First-principles data

We ran transition-state theory on RPBE with PBEsol's prefactor on an isolated Rh adatom at an Sn-alloyed B-type step edge on Rh(111) (Sn in alternate edge sites) (remark: the same calculation in r2SCAN+rVV10 missed its lab check on barriers; the adatom is metastable, as it's lower once it enters or rearranges the surface; the added element's arrangement is assumed) and found that its hop frequency per pathway along the bottom of the step at 25 °C is 450 s⁻¹, its hop frequency per pathway along the bottom of the step at 100 °C is 39000 s⁻¹, its hop frequency per pathway along the bottom of the step at 250 °C is 6.2e+06 s⁻¹ and its hop frequency per pathway along the bottom of the step at 400 °C is 1e+08 s⁻¹.